First-principles data

[PBEsol on r2SCAN+rVV10 geometries] unsupported 6-cation-layer ZrO2 (001) slab cleaved from the antipolar Pbca phase, 10.1 × 5.3 × 5.1 Å indexing cell, bare, 1 Zr replaced by Ge per 53 Å² cell, dopants in the second cation layer (remark: the same calculation in r2SCAN+rVV10 missed its lab check): Ge dopant segregation energy referenced to the mid-film position, negative for favorable segregation = -0.610 eV per Ge